Computed values

As$_{3}$PPd$_{4}$Sr$_{2}$ (space group No. 115) by r²SCAN -> elastic constant C$_{11}$ 139 GPa, elastic constant C$_{12}$ 65.4 GPa, elastic constant C$_{13}$ 80.4 GPa, elastic constant C$_{33}$ 151 GPa, elastic constant C$_{44}$ 34.2 GPa, elastic constant C$_{66}$ 24.5 GPa
double perovskite La$_{2}$NiO$_{6}$Ru by r²SCAN+U -> Ni atomic magnetic moment μ(Ni) 1.66 μB, Ru atomic magnetic moment μ(Ru) -1.09 μB